Calculated properties

formula, space group, system, method, remark, result
intermediate formed in water when H₃PO₄ cleaves the Si-N bond of Si(OH)₃-NHSiH₃ (cluster model of Si3N4), -, "6 further explicit waters, etchant at 1 mol/L, associative path; at this point: adduct", B3LYP-D4/C-PCM, -, length of the Si–N bond to the leaving group 1.987 angstrom
wurtzite CdSe (P63mc) with Cl on 6.25% of the Se sites (1.1×10²¹ cm⁻³), -, "periodic array of neutral dopants, at the undoped r2SCAN+rVV10 lattice, no spin-orbit coupling", r²SCAN, not checked against measurements, free-electron density normalized to the dopant density (n/N_dop) 1
HfO2, Pca21, "F on O's site next to N on O's site, charge +1, spin 1/2, on the O site with 3 Hf at a mean 2.10 Å and the O site with 3 Hf at a mean 2.10 Å, about C1 symmetry, nucleus: Hf with 6 O at 2.03 to 2.28 Å and 1 N at 2.20 Å, 2.2 Å from the atom with the most spin", r2SCAN on HSE06 geometries, the electron may be partly the host's own; the isotropic part lacks core polarization, isotropic hyperfine coupling constant of ¹⁷⁷Hf -22.6 MHz; ¹⁷⁷Hf anisotropic hyperfine parameter b (A∥ = a + 2b) -0.47 MHz
polar orthorhombic (Pca21) HfO₂ with Mg on 6.25% of the cation sites and compensating vacancies on 3.12% of the O sites, -, "Hf₃₀Mg₂O₆₂ SQS (one configuration), (111) film strained biaxially by 0%, collective polarization reversal with role reversal of polar and spacer layers", HSE06 on r2SCAN+rVV10 geometries, the band's highest image may be no saddle; another path to the same state is lower, calculated VBM–CBM gap (at the transition state) 5.42 eV
β-gallium oxide, -, "(N_{O}–S_{O}) defect complex, charge 0, spin 1/2, on the O site with 3 Ga at a mean 1.91 Å and the O site with 3 Ga at a mean 1.87 Å, about C1 symmetry, nucleus: Ga with 4 O at 1.83 to 1.86 Å, 3.29 Å from the atom with the most spin", HSE06, "this charge is never the stable one; the sign means little, as η is near 1", ⁶⁹Ga quadrupolar coupling constant C_Q -14.5 MHz; η 0.96
amorphous Ta2O5 with 4.7 OH per nm², -, "Cl atom (in AlCl2; bonded to Al; accepting an H bond from O) of the adsorbed product of the step O-H* + AlCl3 → O-AlCl2* + HCl, coverage 0.79 per nm²", HSE06 ΔSCF on r2SCAN+rVV10 geometries, "its lab check passed, but had no case like this; one small patch, and a learned potential made the glass; the surface is metastable, as it has a lower form; the product may have lower forms", "Cl 2p3/2 core-level binding energy (CLBE, from the surface's pre-adsorption vacuum level, aligned to one measured peak) 203.15 eV"
TaN, Fm-3m, "free-standing 1.87 nm thick (110) film, 12 atomic layers", r²SCAN, "this method missed its lab check on elements' work functions; magnetic here, unlike the bulk, perhaps spuriously", work function Φ 4.25 eV
Si vacancy containing 3 H atoms close to the interface between Si₄O₅N₂ and the underlying Si(001), -, distance from interface 1 into the Si: 3.4 Å, r²SCAN, one site in one model; shallow levels aren't counted, most stable defect charge state with the Fermi energy at the top of the silicon valence band 0.00 e; stable charge state at the Si CBM -1 e
"single Au atom on Se-deficient freestanding monolayer 1T-HfSe₂, one Se atom removed from the top surface", -, -, RPBE on r2SCAN+rVV10 geometries, the same calculation in r2SCAN+rVV10 missed its lab check, "transition-state energy for passing through the sheet, relative to an adatom on the pristine sheet 0.39 eV"
"AlN(10-10), with one OH on each top Al and one H on each top N", -, "band of the bend of OH bonded to Al (mixed with the Al-O stretch of OH bonded to Al; 4 modes per cell) at the reacting site before the step O-H* + MoO2Cl2 → O-MoO2Cl* + HCl, 0.9 nm² cell", r2SCAN+rVV10, -, minimum harmonic wavenumber among the band's modes 798 cm-1; harmonic vibrational frequency of the band's highest mode 837 cm-1
gas-phase abstraction from MoBr₄ by SiCl₃ to form MoBr₃ and SiBrCl₃, -, -, ωB97X-D3(BJ), -, "TS entropy relative to separated reactants at 298 K and 1 bar, quartet path -186.0 J/(mol K); ZPE(TS) − ZPE(reactants), quartet path, reactants at infinite separation 3.2 kJ/mol"
zinc-blende InP, F-43m, "interstitial In, net spin 1 μB at charge +2 and 0 μB at charge +1", HISS, "such barriers missed their lab check, and real ones can be far lower", "classical e⁻ capture barrier (CCD curve crossing, q_initial = +2) 0.48 eV; E_b (Marcus), electron capture, q = +2 0.25 eV; ΔE_b for hole capture, q = +1 (classical, from potential energy curves along the configuration coordinate) 0.72 eV; non-radiative hole-capture barrier by Marcus theory, starting from charge state +1 0.84 eV"
zinc blende Al0.67Sc0.33N with Zn on 2.08% of the cation sites and Hf on 2.08% of the cation sites, -, "stress-free, one quasi-random Al30Sc16HfZnN48 cell", r2SCAN+rVV10, -, mean q_B(Al) 2.48 e; mean q_B(Sc) 1.86 e; mean q_B(Zn) 1.04 e; mean q_B(Hf) 2.29 e; mean q_B(N) -2.24 e
β-silicon nitride, P6₃/m, "(Si_{N}–Ti_{Si}) defect complex, charge 0, spin 1/2, on the N site with 3 Si at a mean 1.73 Å, about Cs symmetry, nucleus: N with 3 Si at 1.75 to 1.85 Å and 1 Ti at 2.35 Å, 2.35 Å from the atom with the most spin", DD-PBE0 on HSE06 geometries, -, isotropic hyperfine parameter A_iso of ¹⁴N -2.92 MHz; dipolar hyperfine coupling T of ¹⁴N (A∥ = A_iso + 2T) -0.30 MHz; ¹⁴N quadrupole coupling constant e²qQ/h -1.22 MHz; ∫(ρ↑ − ρ↓) dV over the atom's Voronoi cell 0.010 electrons
oxygen-assisted abstraction Rh(CH₂CHCH₂)(CO)₂* + O* → Rh(CO)₂* + CH₂CH(CH₂)O* on Rh(211) precovered with 7.5 O per nm², -, 1.07 nm² surface supercell, harmonic transition-state theory on RPBE//rev-vdW-DF2, "the layer rearranges into a higher form than its reference, and a lower one may exist; the barrier may be too low, as DFT didn't follow the whole path; DFT didn't follow the whole path; may be too fast, as any rise to the separated fragments isn't counted", "log10 of the forward rate constant in s⁻¹ at 200 °C, per site at unit coverages -7.4; log10 of the forward rate constant in s⁻¹ at 300 °C, per site at unit coverages -4.0; log10 of the forward rate constant in s⁻¹ at 400 °C, per site at unit coverages -1.6"
reaction Al(CH3CH(CH2)CH3)(iPr-amd)* → Al(iPr-amd)* + CH3CH(CH2)CH3* on Al-terminated Ni2Al3(10-11), -, "iPr-amd: N,N'-diisopropylacetamidinate", rev-vdW-DF2, this method puts whole depositions too far uphill, "surface reaction energy ΔE, each adsorbate in its own cell 0.27 eV"
A-lanthanum oxide, -, "(N_{O}–Y_{La}) defect complex, charge -1, on the O site with 6 La at 2.73 Å, atom: O with 1 Y at 2.35 Å and 3 La at 2.35 Å, 2.3 Å from the defect", PBEsol ΔSCF on r2SCAN geometries, such values missed their lab check, oxygen 1s core-electron binding energy minus its value at the same site in the defect-free lattice -0.10 eV; O 1s core-level binding energy shift relative to the average over O sites in the perfect crystal 0.02 eV
an extra Y atom in amorphous Ru80P20, -, "relaxed from the largest voids, mean over sites", PBEsol on r2SCAN geometries, not checked against measurements; a learned potential made the glass, incorporation energy with respect to bulk Y -0.43 eV
alpha-Al2O3, R-3c, "Ru on Al's site, charge 0, spin 1/2, about C3 symmetry, nucleus: O with 3 Al at 1.82 to 1.96 Å and 1 Ru at 2.01 Å, 2.01 Å from the atom with the most spin, mean of 3 alike", DD-PBE0 on HSE06 geometries, -, ¹⁷O hyperfine coupling (A_xx + A_yy + A_zz)/3 -2.93 MHz; electron–nuclear dipolar coupling constant T for ¹⁷O (A∥ = A_iso + 2T) -4.97 MHz; ¹⁷O quadrupole coupling constant -2.97 MHz; ∫(ρ↑ − ρ↓) dV over the atom's Voronoi cell 0.026 electrons
reaction Ir(cod)(Cp)* → Ir(Cp)* + cod* on Ir(211) precovered with 1.6 (Cp) per nm², -, "1.82 nm² cell, cod: 1,5-cyclooctadiene", harmonic transition-state theory on rev-vdW-DF2, "this method missed its lab check on clean surfaces' barriers; the barrier may be far too high, as the path may not begin at the reactant's lowest pose; the path may rise further; any barrier to entering the layer is left out; only an estimate, as no saddle converged; may be too fast, as any rise to the separated fragments isn't counted", "log10(s_r) at 300 °C, with s_r the reactive sticking coefficient without blocking by the layer -2.4"
GaN (gallium nitride), -, "(Al_{Ga}–Va_{N}) defect complex, net spin moment: 0 μB for charge +3, 1 μB for charge +2", HISS, one charge is never the lowest (negative U); the pair isn't bound at some charges, generalised configuration coordinate offset ΔQ between the +3 and +2 charge states 3.79 amu^½ Å; ΔR_max between charge states +3 and +2 0.30 angstrom
NH2NH adsorbed on Mo(321) precovered with 1.8 acac per nm², -, "1.67 nm² cell, acac: acetylacetonate", RPBE//rev-vdW-DF2, the same calculation in rev-vdW-DF2 missed its lab check on clean surfaces; the layer has a lower arrangement that the search missed, formation energy w.r.t. NH₃(g) + H₂(g) 0.87 eV
amorphous indium gallium zinc oxide with an atomic ratio of In:Ga:Zn = 2:1:2, -, "Ga atom (bonded to 4 O; 3.60 Å from the defect) at an O vacancy with one H 2.3 Å away (charge -1; as H on metal; the missing O was bonded to 2 In and 1 Zn; the metals nearest to the vacant site are In at 1.6 Å, In at 1.8 Å, Zn at 2.3 Å, Zn at 2.8 Å and Zn at 3.3 Å)", LAK on r2SCAN geometries, "such values missed their lab check; a learned potential made the glass; metals trap two of the electrons, and in HSE06 such forms are almost never as stable as charge +1", nuclear quadrupole coupling constant C_Q of ⁷¹Ga 30.2 MHz
Sn solute at the (213̄1) twin boundary in hexagonal close-packed Ru, -, "solute at its minimum-energy site, area per solute 0.93 nm²", r²SCAN, -, minimum Sn-Ru distance from the solute 2.58 angstrom; Bader partial charge of the Sn impurity atom 0.59 e; Voronoi cell volume of the Sn solute 17.1 Å3